crystal; space group; system; functional; remark; result
monoclinic As₂Se₃; -; interstitial magnesium; r2SCAN+rVV10 with HSE06 band edges; "a lower state may be missing; a charge may not be stable"; "double donor level (2+/+) above E_v 1.33 eV; double donor level (2+/+) below E_c 0.67 eV"
AuAl₂; Fm3̄m, #225; gold vacancy; PBEsol + dilute-defect thermodynamics; the same calculation in r2SCAN missed its lab check on diffusion in compounds; "Arrhenius formation energy at 300 °C at exact stoichiometry 1.95 eV; effective defect formation energy E_f,eff from the local Arrhenius slope of concentration at 300 °C, off-stoichiometric with 0.2 at.% excess Al 1.08 eV; effective defect formation energy E_f,eff from the local Arrhenius slope of concentration at 300 °C, off-stoichiometric with 0.2 at.% excess Au 2.85 eV"
amorphous InGaZnO4 of low density (5.53 g/cm³); -; "Zn atom (bonded to 4 O; 3.83 Å from the defect) at an O vacancy (charge 0; the missing O was bonded to 3 In; nearest metals In at 1.8 Å, In at 2.3 Å, In at 2.3 Å, Ga at 3.6 Å and Zn at 3.6 Å)"; r2SCAN; "not checked against measurements; a learned potential made the glass; with the core hole its sign may differ"; "ΔE_B(Zn 1s, initial state) with respect to the pristine-film Zn average 0.22 eV; Zn 1s binding energy shift in the initial-state approximation, relative to the same atom without the defect 0.04 eV"
reaction EtCpH* → (EtCp)* + H* on Ni/Si-terminated NiSi(111); -; EtCpH: 1-ethylcyclopentadiene; r2SCAN+rVV10//rev-vdW-DF2; not checked against measurements; ΔE_rxn (species adsorbed separately) -0.61 eV
adsorbate-free AlN(112̄0); -; neutral P atom on N's site, 1.07 nm² surface cell; r2SCAN+rVV10; its k-points omit Γ, so the gap may be too wide; "highest occupied level of the slab (with P in the fifth atomic layer, relative to vacuum) -5.66 eV; lowest unoccupied level of the slab (with P in the fifth atomic layer, relative to vacuum) -2.08 eV"
Si(100)-2×1 slab with the dangling bond of every dimer atom saturated by one H; -; reaction Si-H* + Si2H6 → Si-SiH3* + SiH4 (ligand exchange on a hydrogen-ended surface), 1.18 nm² surface cell; r2SCAN+rVV10; -; "outward dipole moment of the cell at the transition state relative to the unreacted surface -0.03 e Å; net Hirshfeld charge on the reacting H centre at the saddle point -0.05 e; change in outward dipole moment per cell from the pre-reaction to the post-reaction surface (any gaseous product removed) -0.01 e Å"
an O vacancy near the interface of Si4O5N2 on Si(001); -; 2.8 Å into the amorphous Si4O5N2 from interface 1, at a site bonded to 2 Si, Fermi level at the VBM of Si, against O2 molecules; HISS; "one site in one model; includes a wider rearrangement of the stack; not converged with the cell's size; not checked against measurements"; defect formation energy E_f for q = 0 6.19 eV
Si/Ce co-doped tetragonal HfO₂ (P42/nmc) with 6.25% Si and 6.25% Ce on the cation sites; -; fully relaxed Hf₂₈Si₂Ce₂O₆₄ supercell, one special quasi-random structure; r2SCAN+rVV10; "this method missed its lab check; the tetragonal cell is distorted, and is tetragonal only on average; the cell is held, and may deform if free; linear only in small fields"; "mean strain-clamped static permittivity, electronic plus ionic 42.0; smallest principal static relative permittivity, strain-clamped 19.2; intermediate principal clamped static permittivity ε^S 48.4; greatest principal value of the static relative permittivity tensor at zero strain change 58.3"